Simulation summary

HSE12 gives the (110) surface of MnN (I4/m) (5.3 Å film) (remark: doubtful: it includes the strain energy of another functional's geometry) a surface energy per unit area of 0.8 J m⁻².
r²SCAN predicts that the (001) surface of AgInBi (Immm) (5.9 Å film) has a vacuum work function of 4.2 eV.
r²SCAN predicts that C substituting for P (site 2 of 2) in Al3NPAs (P1) (1 in 8) (remark: doubtful) has a substitution energy E_sub of 1.4 eV.
r2SCAN+rVV10 gives a Ni-on-Rh substitution in Li3RhH4 (Cmcm) (substitution level 1/8) a substitution energy E_sub of 1.2 eV.
r²SCAN gives an AlB2N2P(100) slab (I-4m2) (4.5 Å slab) a vacuum work function of 4.9 eV.
GGA-PBEsol gives a HfMn4As2(100) slab (P42/mnm) (10.4 Å slab) (remark: doubtful) a near-Fermi-level density of states (DOS, window half-width ≈ 0.2 eV) of 0.720 states/eV per atom, a DOS spin polarization near E_F of 5.61 % and a maximum local spin moment of 3.360 Bohr magnetons.
GGA-PBEsol gives YbNi2B2C (I4/mmm) (remark: doubtful: the average over energy may be far from the value at the Fermi level itself, and can even change the other way) a near-Fermi-level density of states (DOS, window half-width ≈ 0.4 eV) of 1.665 states/eV per atom.
MS0 gives Cd substituting for Al (next to 8 Al and 4 W) in Ti2WAgAl8 (P4mm) (1 in 16) (remark: doubtful: a missing or small moment may come from starting with too little spin, or none) a total spin moment m_s of the cell of 0.001 Bohr magnetons and a maximum local spin moment of 0.000 Bohr magnetons.
DD-RSH-CAM gives a P-on-Mg substitution in cubic MgO2 (substitution level 1/8) a total spin moment m_s of the cell of 3 Bohr magnetons and a maximum local spin moment of 0.624 Bohr magnetons.
GGA-PBEsol gives Mo5Cr4 (I4/mmm) a near-Fermi-level density of states (DOS, window half-width ≈ 0.4 eV) of 0.797 states/eV per atom.
HSE predicts that a V2MoRu3(101) slab (P4/mmm) (11.1 Å slab) has a near-Fermi-level density of states (DOS, window half-width ≈ 0.2 eV) of 0.325 states/eV per atom, a DOS spin polarization near E_F of 1.71 % and a maximum local spin moment of 2.046 Bohr magnetons.
GGA-PBEsol predicts that a neutral Pt vacancy in a sheet of Pt3NiO8 (36-atom cell) (remark: doubtful: the moment doesn't fit the electron count, so bands are partly filled on this k-mesh) has a total spin moment m_s of the cell of 1.534 Bohr magnetons and a maximum local spin moment of 0.140 Bohr magnetons.
GGA-PBEsol gives a KAuSe(010) slab (Cmcm) (4.1 Å slab) an EA of 1.9 eV.
BEEF-vdW gives a SrGeOSe2(100) slab (P212121) (9.3 Å slab) an EA of 3.8 eV.
r²SCAN predicts that a Pb-on-In substitution (site 1 of 2) in Cu15In4 (P4/mmm) (doped with 12.5% lead) has a lattice parameter along the a axis of 3.864 Å, a lattice parameter c of 17.70 Å, a ⟨d_NN⟩ (dopant site, 12-fold coordination) of 2.745 Å and a relative variation of the volume per atom of 0.926 %.
GGA-PBEsol predicts that a TaMo2C(11-20) slab (P63/mmc) (7.5 Å slab) has a near-Fermi-level density of states (DOS, window half-width ≈ 0.2 eV) of 0.855 states/eV per atom.
GGA-PBEsol predicts that Ti2CdC (P63/mmc) has a near-Fermi-level density of states (DOS, window half-width ≈ 0.4 eV) of 0.677 states/eV per atom.
GGA-PBEsol gives a Ce2Pd2Pb(100) slab (P4/mbm) (7.8 Å slab) a surface energy per unit area of 1.4 J m⁻².
TPSS predicts that LiRaAgAs2 (I-4m2) (remark: doubtful: the average over energy may be far from the value at the Fermi level itself, and can even change the other way) has a near-Fermi-level density of states (DOS, window half-width ≈ 0.4 eV) of 0.238 states/eV per atom.
GGA-PBEsol predicts that Ag4CuIn (P3m1) has a near-Fermi-level density of states (DOS, window half-width ≈ 0.2 eV) of 0.240 states/eV per atom, a G_VRH of 21.76 GPa, a Hill-averaged Young's modulus of 61.11 GPa, a C11 of 122.3 GPa, a C12 of 102.2 GPa and a C13 of 85.76 GPa.
OFR2 predicts that a Hg-on-Ga substitution in HfTi2Ga2 (P4/mbm) (doped with 6.25% mercury) (remark: doubtful: the cells may differ in a second way, such as a distortion that only some of them made, so their differences needn't come from the stated change) has a near-Fermi-level density of states (DOS, window half-width ≈ 0.4 eV) of 1.013 states/eV per atom.
r2SCAN+SOC predicts that Al substituting for Zn (9-fold site) in Pt2Zn3Ge2 (P63/mmc) (1 in 18) has a substitution energy E_sub of -0.6 eV.
HSE gives a Fe-on-Al substitution in chalcopyrite CuAlS2 (substitution level 1/8) a calculated energy separation between the highest filled and lowest empty states of 1.549 eV, a total spin moment m_s of the cell of 5 Bohr magnetons and a maximum local spin moment of 3.825 Bohr magnetons.
SCAN+rVV10 gives a WIr2Al(110) slab (P4/mmm) (4.0 Å slab) a near-Fermi-level density of states (DOS, window half-width ≈ 0.2 eV) of 0.781 states/eV per atom.